HSE06 predicts that a neutral gallium-on-phosphorus antisite (site 2 of 5) in Ga5AlP5Sb (Pmm2, #25) (24 atoms per supercell) has a calculated occupied-unoccupied gap of 0.000 eV and a max. atomic spin moment ms of 0.001 μ_B. rSCAN gives a gallium dopant on a silicon site in BeSiSb2 (I-42d, #122) (substitution level 1/8) (remark: doubtful: it includes the strain energy of another functional's geometry) an energy of substitution of -0.34 eV. PBEsol predicts that a tin dopant on a gallium site (5-fold site) in LaIrPtGa2 (Cmme, #67) (substitution level 1/12) has an energy of substitution of 0.56 eV. r²SCAN gives Ga5Al3P2As6 (Pm, #6) a lattice constant a of 6.882 angstrom, a b of 3.976 angstrom and a lattice parameter c of 13.17 angstrom. HSE06 gives a zinc dopant on a mercury site (site 1 of 2) in CuHg2BS4 (I-4, #82) (substitution level 1/8) a calculated width of the largest electronic gap close to EF of 1.419 eV and a calculated occupied-unoccupied gap of 1.419 eV. PBEsol gives the (010) facet of ordered SrS0.25Se0.75 (P2/c, #13) (8.7 Å thick) a calculated band gap of 1.99 eV. r²SCAN gives stannite Cu2HgGeTe4 a volume of 28.7 Å^3/atom. LDA gives ordered TaW0.5Mo0.5 (P4mm, #99) a D(E) averaged from about 0.2 eV below to about 0.2 eV above EF of 0.597 states/eV per atom and a mean carrier speed at the Fermi energy of 7.260 10⁵ m/s. PBEsol predicts that the (110) facet of FeW3 (Fm-3m, #225) (8.7 Å thick) has a work function φ of 4.91 eV. HSEsol gives a thin (110)-oriented layer of LaY3In2 (film thickness ca. 9 Å, Miller–Bravais indices {10-10} in the hexagonal parent, Pb substitution at the outermost In positions) a calculated band gap of 0.00 eV. HSE06 gives the (010) facet of La3Pt3Ge (P-1, #2) (10.9 Å thick) a work function φ of 2.59 eV. BEEF-vdW predicts that Te substituting for Ca in Ca2CuO3 (Immm) (1 in 10) has a D(E) averaged from about 0.4 eV below to about 0.4 eV above EF of 0.227 states/eV per atom. r²SCAN+rVV10 gives a neutral molybdenum-on-sulfur antisite (site 3 of 6) in TaMoS3Se (P3m1, #156) (36 atoms per supercell) a mean radial shift ⟨Δr⟩ of the defect's first neighbours (negative if inward) of -0.205 angstrom and a maximum host-atom displacement Δr_max of 0.385 angstrom. PBEsol predicts that the (100) facet of Rb2Si2Se5 (C2/c, #15) (7.9 Å thick) has a calculated direct band gap of 2.726 eV. HSE06 predicts that a neutral phosphorus vacancy (next to 1 Ga and 3 In) in InGa3P2As2 (P3m1, #156) (32-atom simulation cell, with respect to the elemental phases) (remark: doubtful: it includes the strain energy of another functional's geometry) has a formation energy E_f of 2.44 eV. HSE06 predicts that a neutral interstitial boron atom in PtNi5GeSi5 (Pm, #6) (24-atom simulation cell, with respect to the elemental phases) (remark: doubtful: it includes the strain energy of another functional's geometry) has a formation energy E_f of 2.63 eV. PBEsol predicts that the (010) facet of Sc3NiCu2 (Cmmm, #65) (6.7 Å thick) has a D(E) averaged from about 0.2 eV below to about 0.2 eV above EF of 0.858 states/eV per atom. r²SCAN+SOC predicts that the (10-10) facet of Ta2MoN3 (P-62m, #189) (13.4 Å thick) has a surface formation energy of 2.87 J/m^2. r²SCAN predicts that the (010) facet of Ti2TaRu3 (Cmmm, #65) (13.0 Å thick) has a surface formation energy of 2.49 J/m^2. r²SCAN gives a platinum dopant on a cobalt site in Co2ZrSi2 (I4/mmm, #139) (substitution level 1/10) a D(E) averaged from about 0.4 eV below to about 0.4 eV above EF of 0.496 states/eV per atom. MS0 gives a bromine dopant on a sulfur site (site 3 of 3) in HfZrS3Te (P-3m1, #164) (substitution level 1/18) (remark: doubtful: it includes the strain energy of another functional's geometry) an energy of substitution of 0.44 eV. HSE06 gives Cu6MoO8 (Pm-3, #200) a max. atomic spin moment ms of 1.413 μ_B. PET-OMat-S (machine-learned potential) predicts that a neutral Pd-on-Rh antisite in RhPdIn2 (P4/mmm) (32-atom cell, from the pure elements) has a formation energy E_f of -0.09 eV. LAK gives the (001) facet of LiCaAs (P4/nmm, #129) (13.7 Å thick) (remark: doubtful: it includes the strain energy of another functional's geometry) a surface formation energy of 0.60 J/m^2.